Computed values

Within r2SCAN+rVV10, Ti3S3Se2Te [P3m1, No. 156] is found to have a lowest Γ-point phonon frequency excluding acoustic modes (imaginary reported as negative) of 22.41 1/cm.